DFT results

Q: What does r2SCAN give for Pb₃S₂Se [I4/mmm, No. 139] (at p = 4 GPa) (remark: without LO-TO splitting)?
A: The highest phonon wavenumber at q = 0 (without LO–TO splitting) is 202 1/cm.

Q: What does HSE06 give for Zr₂ZnN [R3̄m, No. 166] (remark: without LO-TO splitting)?
A: The highest phonon wavenumber at q = 0 (without LO–TO splitting) is 526 1/cm.

Q: What does LDA give for MgPdCuSi [F-43m] (remark: without LO-TO splitting)?
A: The highest phonon wavenumber at q = 0 (without LO–TO splitting) is 311 1/cm.

Task: estimate the BEEF-vdW result for Sc2Te [I4/mmm] (remark: without LO-TO splitting).
Answer: highest phonon wavenumber at q = 0 (without LO–TO splitting) 280 1/cm